* volume diffusion of Pd in fcc Rh: PBEsol (remark: the same calculation in r2SCAN missed its lab check) energy of the substitutional Pd above the most stable state of Pd there 0.00 eV, energy of the pair of substitutional Pd and a vacancy on Rh sites above the most stable state of Pd there 1.94 eV
* a-InGaZnO (In:Ga:Zn = 2:1:2), H atom (neighbours Ga at 1.56 Å (which has 4 O), Ga at 1.86 Å (4 O); nearest O at 2.24 and 2.51 Å) at an O vacancy with one H 2.9 Å away (charge -1; as H on metal; the missing O was bonded to 2 Ga and 1 Zn; the metals nearest to the vacant site are In at 2.1 Å, In at 2.1 Å, Zn at 2.2 Å, Zn at 3.3 Å and Ga at 3.4 Å): r2SCAN (remark: such values missed their lab check, which had only other elements; a learned potential made the glass; it may ionize in a larger cell; metals trap two of the electrons, and in HSE06 such forms are almost never as stable as charge +1; includes a lasting rearrangement of the glass) quadrupole coupling C_Q of ²H 0.083 MHz, field-gradient asymmetry η 0.24
* bixbyite indium oxide, Mg–vacancy defect pair (Mg_In–V_In), In sites with 6 O ligands, mean bond length 2.18 Å, and 6 O ligands, mean bond length 2.19 Å, net spin moment 0 μB when the charge is -2 and 1 μB when it is -3, metastable geometry at charge -2: HISS (remark: one charge is never the lowest (negative U); the pair isn't bound at some charges) mass-weighted displacement ΔQ between the charge states (-2/-3) 7.65 amu^½ Å, largest displacement of an atom between the charge states (-2/-3) 1.40 Å
* cyclic C(O)CCHCHCHCH adsorbed on the Ir(100) surface: RPBE//rev-vdW-DF2 (remark: the same calculation in rev-vdW-DF2 missed its lab check) formation energy (against H2O(g), CH4(g) and H2(g)) 8.14 eV
* an extra Mo atom in amorphous MgSiO3, mean over cells' lowest sites: r2SCAN+rVV10 on r2SCAN geometries (remark: not checked against measurements; a learned potential made the glass) transition level above valence band (+4/+3) 0.45 eV, transition level above valence band (+3/+1) 2.29 eV, transition level above valence band (+1/0) 3.24 eV
* N_O near the a-HfO2/a-In3GaZn2O8 interface, 6.4 Å from interface 1 in a-In3GaZn2O8, coordinated by 1 Ga, 2 In and 1 Zn: HSE06 (remark: one site in one model; this method missed its lab check) isotropic N-14 hyperfine coupling of the atom with the most spin (charge state 0) 24.8 MHz
* bare Ru(0001), band of the symmetric Ru-C stretch of CH3 bonded to three Ru (one mode per cell) at the reacting site after the step OMe* → O* + CH3* (earlier: OMe is adsorbed alone), 1.0 nm² cell: rev-vdW-DF2 (remark: such values missed their lab check in r2SCAN+rVV10; the product may have lower forms) harmonic wavenumber 385 cm-1
* diamond cubic silicon [Fd-3m], pair made of Au on a lattice site and the vanadium interstitial, charge +1, spin 1/2, about C2v symmetry, nucleus: Si with 4 Si at 2.33 to 2.42 Å and 1 V at 2.47 Å, 2.47 Å from the atom with the most spin, mean of 2 alike: HSE06 (remark: the ground state is unsure; may be spin-contaminated; rough, as it's sensitive to the k-mesh; the isotropic part lacks core polarization) principal ²⁹Si hyperfine value (smallest in size) 45.9 MHz, principal ²⁹Si hyperfine value (middle in size) 47.4 MHz, principal ²⁹Si hyperfine value (largest in size) 51.4 MHz
* zincblende SiGe, Se atom occupying a Si lattice site, an ordered alloy, charge +1, spin 1/2, about Td symmetry, nucleus: Ge with 4 Si at 2.40 Å, 6.6 Å from the atom with the most spin, mean of 12 alike: PBEsol on HSE06 geometries (remark: the isotropic part lacks core polarization) isotropic ⁷³Ge hyperfine coupling a -3.18 MHz, axial ⁷³Ge hyperfine coupling b (A∥ = a + 2b) 0.00 MHz
* H transfer from adsorbed CH2C to the Mo/Si-terminated tetragonal MoSi2(110) surface to give CHC* and H*: RPBE//rev-vdW-DF2 (remark: not checked against measurements) reaction energy (each species adsorbed separately) 1.03 eV
* amorphous In-Ga oxide (In:Ga = 1:1), O atom (bonded to 3 In; to 2 In and 1 Ga without the defect; 3.07 Å from the defect) at interstitial H (charge -1; as a hydroxyl; nearest metals Ga at 2.3 Å, Ga at 2.5 Å, In at 2.5 Å, In at 3.2 Å and In at 3.2 Å): r2SCAN (remark: not checked against measurements; a learned potential made the glass; metals trap two of the electrons, and in HSE06 such forms are almost never as stable as charge +1; includes a lasting rearrangement of the glass; without the cell's charged background, about 0.2 eV higher per unit of positive charge; with the core hole its sign may differ) initial-state O 1s binding-energy shift (relative to its element's mean in the defect-free film) -0.69 eV, initial-state O 1s binding-energy shift (relative to the same atom without the defect) -0.77 eV
* the reaction NbBr5* → NbBr4* + Br* on Si-terminated NbSi2(10-12) precovered with 5.2 I per nm², 1.53 nm² cell: harmonic transition-state theory on optB88-vdW//rev-vdW-DF2 (remark: the same calculation in rev-vdW-DF2 missed its lab check on clean surfaces' barriers; an adsorbed state may be short-lived; the saddle has no imaginary mode on a rigid slab; the surface itself rearranges; the layer rearranges into a higher form than its reference, and a lower one may exist; may be too fast, as any rise to the separated fragments isn't counted) log10 of the forward rate constant in s⁻¹ (200 °C) -6.6, log10 of the forward rate constant in s⁻¹ (300 °C) -3.6, log10 of the forward rate constant in s⁻¹ (400 °C) -1.6
* product-side complex on the gas-phase ligand-exchange pathway from Hf(CH3O)(CH3)3 + Al(CH3)3 to Hf(CH3)4 + Al(CH3O)(CH3)2, singlet spin state: r2SCAN-D4//ωB97X-D3(BJ) (remark: not checked against measurements) enthalpy at 298 K relative to the separated reactants -102.4 kJ/mol
* amorphous ternary oxide containing indium and zinc in a mole ratio of 2 to 1, In atom (bonded to 6 O; 2.81 Å from the defect) at an O vacancy holding two H (charge 0; as two H on metals; the missing O was bonded to 4 In; nearest metals In at 1.9 Å, In at 2.1 Å, In at 2.4 Å, In at 2.6 Å and In at 3.4 Å): LAK on r2SCAN geometries (remark: such values missed their lab check, which had only other elements; a learned potential made the glass) quadrupole coupling C_Q of ¹¹⁵In 134 MHz
* hexagonal tantalum nitride [P-62m], He_i diffusion, fast axis [001], p(He) = 1 bar, dilute-limit approximation, compound formation neglected: r2SCAN+rVV10 + harmonic transition-state theory on rescaled r2SCAN geometries and vibrations (remark: not checked against measurements) log10 of the permeability in atoms/(m s) (100 °C) -53.9, log10 of the permeability in atoms/(m s) (400 °C) -22.9, log10 of the permeability in atoms/(m s) (800 °C) -8.5
* amorphous In-Ga-Zn oxide (In:Ga:Zn = 1:1:2), In atom (neighbours O at 2.06, 2.08, 2.09, 2.19 and 2.41 Å; nearest metal Ga at 2.88 Å), defect-free, quenched sample 8: r2SCAN ΔSCF (remark: not checked against measurements; a learned potential made the glass) core-level In 3d binding-energy shift (relative to its element's mean in the defect-free film) 0.26 eV
* Al(CH3)2Cl2* + RuCl(CO)3* → Ru(CH3)Cl(CO)3* + Al(CH3)Cl2* on RuAl(110) (Al/Ru termination): optB88-vdW//rev-vdW-DF2 (remark: the same calculation in rev-vdW-DF2 missed its lab check; a bond is so stretched that an adsorbate may be little more than its pieces; the barrier may be far too high, as the path may not begin at the reactant's lowest pose; the path may not begin at the reactant's pose) activation barrier from the separately adsorbed reactants 2.04 eV
* solid MnCl2 [R-3m], etch reaction MnCl2(s) + NMe3(g) → MnCl2(NMe3)(g): HSE06-D3(BJ)//r2SCAN+rVV10 (remark: only r2SCAN+rVV10 has a lab check's verdict) overall reaction energy per atom removed 1.24 eV
* Si on C's site near the interface of nitrided SiO2 on the polar faces of 4H-SiC, 0.7 Å into the 4H-SiC from interface 1, the Si face, (0001), of 4H-SiC against nitrided SiO2, at a site bonded to 4 Si: HSE06 (remark: one site in one model; a metastable level; includes a wider rearrangement of the stack; its rebonding leaves an atom further out short of a bond; not converged with the cell's size; this method missed its lab check) transition level above valence band of 4H-SiC (+4/+3) 0.40 eV, transition level below conduction band of 4H-SiC (+4/+3) 2.73 eV, transition level above valence band of amorphous SiO2 (+4/+3) 2.96 eV, transition level below conduction band of amorphous SiO2 (+4/+3) 4.51 eV
* missing O atom near the interface of an Al2SiO5 film on GaN(0001), 5.0 Å into the amorphous Al2SiO5 from interface 1, the Ga face, (0001), of GaN against Al2SiO5, total charge 0, reaction: the O vacancy + H2 → 2 H on its cations: RPBE (remark: one path at one site in one model; may include a change elsewhere in the stack; not checked against measurements) energy of the initial state relative to the neutral site alone and H2 in the gas 0.41 eV, energy of the transition state relative to the neutral site alone and H2 in the gas 2.11 eV, energy of the final state relative to the neutral site alone and H2 in the gas -0.08 eV
* a-HfO2 (6.7 OH/nm²), O atom (in C9H21O3Ti; bonded to C and Ti, and to Hf of the surface) of the adsorbed product of the step O-H* + Ti(OiPr)4 → O-Ti(OiPr)3* + iPrOH, adsorbate coverage of 0.84 per nm²: r2SCAN+rVV10 (remark: one small patch, and a learned potential made the glass; the product may have lower forms) bond length O-C 1.44 Å, bond length O-Ti 2.06 Å, bond length O-Hf (to the surface) 2.16 Å, height above the adsorbate-free surface's top heavy atom -0.9 Å
* dissociation of adsorbed CH3CH(CH3)OH into adsorbed CH3CH(CH3)O and H on PF3-precovered Mo(110) (3.6 PF3 per nm²), 1.12 nm² surface supercell: harmonic transition-state theory on r2SCAN+rVV10//rev-vdW-DF2 (remark: the same calculation in rev-vdW-DF2 missed its lab check on clean surfaces' barriers; may be too fast, as any rise to the separated fragments isn't counted) log10 of the forward rate constant in s⁻¹ (200 °C) 10.9, log10 of the forward rate constant in s⁻¹ (300 °C) 11.3, log10 of the forward rate constant in s⁻¹ (400 °C) 11.5
* amorphous ternary oxide containing indium and gallium in a mole ratio of 1 to 2, O atom (neighbours Ga at 1.85 Å (which has 4 O), Ga at 1.97 Å (4 O), Ga at 2.35 Å (5 O), In at 2.42 Å (6 O); 2.65 Å from the defect) at an O vacancy (charge +1; the missing O was bonded to 1 In and 2 Ga; nearest metals Ga at 2.0 Å, In at 2.0 Å, Ga at 2.5 Å, Ga at 3.0 Å and Ga at 3.4 Å): HSE06 on r2SCAN geometries (remark: a learned potential made the glass; this form is never the stable one in HSE06) net s spin on the atom (in its PAW sphere) 0.005 electrons, net p spin on the atom (in its PAW sphere) 0.039 electrons
* CH3N(CH3)CH2CHNCH3(ads) → CH3N(CH3)CH2CHNCH2(ads) + H(ads) on Al-terminated NiAl(100): RPBE//rev-vdW-DF2 activation barrier from the adsorbed reactant 0.68 eV, energy of the transition state relative to the gas-phase reactant -1.09 eV